First-principles data

r2SCAN+U, with Eu²⁺ and U = 5 eV run on Rb2Eu2OTe2 (No. 139) finished: position of the lowest empty 4f level by r2SCAN+U = 10.8 eV, position of the highest filled 4f level by r2SCAN+U = 0.7 eV
r2SCAN+U, with Eu²⁺ and U = 5 eV run on EuAl2H8 (No. 87) finished: position of the lowest empty 4f level by r2SCAN+U = 11.7 eV, position of the highest filled 4f level by r2SCAN+U = 1.1 eV
r2SCAN+U, with Eu²⁺ and U = 5 eV run on Li2Eu2Be3F12 (No. 198) finished: position of the lowest empty 4f level by r2SCAN+U = 14.0 eV, position of the highest filled 4f level by r2SCAN+U = 3.1 eV
r2SCAN+U, with Eu²⁺ and U = 5 eV run on EuHf(BO3)2 (No. 148) finished: position of the lowest empty 4f level by r2SCAN+U = 13.1 eV, position of the highest filled 4f level by r2SCAN+U = 2.3 eV
r2SCAN+U, with Eu²⁺ and U = 5 eV run on Eu2MgF6 (No. 164) finished: position of the lowest empty 4f level by r2SCAN+U = 14.8 eV, position of the highest filled 4f level by r2SCAN+U = 3.9 eV
r2SCAN+U, with Eu²⁺ and U = 5 eV run on EuGeF6 (No. 166) finished: position of the lowest empty 4f level by r2SCAN+U = 14.8 eV, position of the highest filled 4f level by r2SCAN+U = 3.8 eV
r2SCAN+U, with Eu²⁺ and U = 5 eV run on Sr3EuN2Cl2 (No. 8) finished: position of the lowest empty 4f level by r2SCAN+U = 10.7 eV, position of the highest filled 4f level by r2SCAN+U = 0.5 eV
r2SCAN+U, with Eu²⁺ and U = 5 eV run on EuYBeF7 (R3) finished: position of the lowest empty 4f level by r2SCAN+U = 14.4 eV, position of the highest filled 4f level by r2SCAN+U = 3.5 eV
r2SCAN+U, with Eu²⁺ and U = 5 eV run on EuHfS3 (No. 62) finished: position of the lowest empty 4f level by r2SCAN+U = 10.6 eV, position of the highest filled 4f level by r2SCAN+U = 0.4 eV
r2SCAN+U, with Eu²⁺ and U = 5 eV run on CaEu3Cl4F4 (No. 99) finished: position of the lowest empty 4f level by r2SCAN+U = 13.2 eV, position of the highest filled 4f level by r2SCAN+U = 2.6 eV
r2SCAN+U, with Eu²⁺ and U = 5 eV run on EuZr(BO3)2 (R-3c) finished: position of the lowest empty 4f level by r2SCAN+U = 13.3 eV, position of the highest filled 4f level by r2SCAN+U = 2.4 eV
r2SCAN+U, with Eu²⁺ and U = 5 eV run on EuY2S4 (I-42d) finished: position of the lowest empty 4f level by r2SCAN+U = 10.6 eV, position of the highest filled 4f level by r2SCAN+U = 0.5 eV
r2SCAN+U, with Eu²⁺ and U = 5 eV run on EuRhAs (No. 194) finished: position of the lowest empty 4f level by r2SCAN+U = 9.2 eV, position of the highest filled 4f level by r2SCAN+U = -1.1 eV
r2SCAN+U, with Eu²⁺ and U = 5 eV run on Eu2SF2 (P-3m1) finished: position of the lowest empty 4f level by r2SCAN+U = 11.8 eV, position of the highest filled 4f level by r2SCAN+U = 1.4 eV
r2SCAN+U, with Eu²⁺ and U = 5 eV run on Eu2PO3N (No. 12) finished: position of the lowest empty 4f level by r2SCAN+U = 11.6 eV, position of the highest filled 4f level by r2SCAN+U = 1.3 eV
r2SCAN+U, with Eu²⁺ and U = 5 eV run on Eu2SiO4 (P21/m) finished: position of the lowest empty 4f level by r2SCAN+U = 12.9 eV, position of the highest filled 4f level by r2SCAN+U = 2.4 eV